First-principles data

The etch step SF6(g) → F (on 1 Hf) + SF5 (on 1 Hf and 1 O) (SF6 breaking its S-F bond) on bare amorphous HfO2 surface (1.19 nm² cell) was studied in r2SCAN+rVV10 (remark: one patch of a glass that a learned potential made), where its r(F-S) at the TS, bond broken equals 2.56 Å and its lower bound on the imaginary frequency of the first-order saddle point equals 49 cm^-1.